DFT results

We ran LDA on La2InNiB2N2 (P-4m2) and found that its formation energy is -0.97 eV atom⁻¹. We ran vdW-DF3-opt2 on L10 TaIr (remark: doubtful: it includes the strain energy of another functional's geometry) and found that its formation energy is -0.59 eV atom⁻¹. We ran r2SCAN on La4As3Sb (Cmmm) and found that its formation energy is -1.76 eV atom⁻¹. We ran MACE-MPA-0 (machine-learned potential) on MnS (#119) (remark: doubtful) and found that its formation energy is -0.52 eV atom⁻¹. Experiment gives MnS (amorphous) a formation enthalpy of -51.1 kcal/mol (298 K, precipitated, pink). When HfGeN2O (I4mm) is calculated with RPA@r2SCAN, the formation energy is -1.18 eV atom⁻¹. When Sr2TaNO3 (#63) is calculated with PBEsol, the formation energy is -2.62 eV atom⁻¹. When Ti2Al (#194) is calculated with LAK, the formation energy is -0.35 eV atom⁻¹. When Ga3Al3As4Sb2 (#8) is calculated with PET-OMat-S (machine-learned potential), the formation energy is -0.28 eV atom⁻¹. When ordered Sn0.125Ge0.125Si0.75 (#8) is calculated with PBEsol, the formation energy is 0.07 eV atom⁻¹. We ran r2SCAN on Sr2PdH4 (I4/mmm) and found that its formation energy is -0.63 eV atom⁻¹. We ran HSE06 on MoNb2Al9 (Fmmm) and found that its formation energy is -0.45 eV atom⁻¹. When CdSn4S5 (I4) is calculated with SevenNet-l3i5 (machine-learned potential), the formation energy is -0.44 eV atom⁻¹. When FeNi5 (#123) is calculated with LDA (remark: doubtful: it includes the strain energy of another functional's geometry), the formation energy is 0.01 eV atom⁻¹. We ran rSCAN on MoVW2 (F-43m) and found that its formation energy is -0.10 eV atom⁻¹. When PtAg4Sn (#12) is calculated with PBEsol, the formation energy is -0.07 eV atom⁻¹. When InGa2AlAs4 (#121) is calculated with SevenNet-0 (machine-learned potential), the formation energy is -0.36 eV atom⁻¹. We ran PET-OMat-S (machine-learned potential) on LuNi4Sn (F-43m) and found that its formation energy is -0.42 eV atom⁻¹. When PtPd3 (#65) is calculated with WC, the formation energy is -0.02 eV atom⁻¹. We ran PBEsol on AgCu4Sn (F-43m) and found that its formation energy is 0.01 eV atom⁻¹. When Eu2CuZn (#160) is calculated with optPBE-vdW, the formation energy is -0.21 eV atom⁻¹. When Be2GeSiP4 (I-4) is calculated with LAK (remark: doubtful: it includes the strain energy of another functional's geometry), the formation energy is -0.38 eV atom⁻¹. We ran PBEsol on Ga3AlSeTe5 (#8) and found that its formation energy is -0.33 eV atom⁻¹. We ran r2SCAN on WPt4Al3 (#123) and found that its formation energy is -0.76 eV atom⁻¹. When HfV2N (#129) is calculated with SevenNet-l3i5 (machine-learned potential), the formation energy is -0.80 eV atom⁻¹.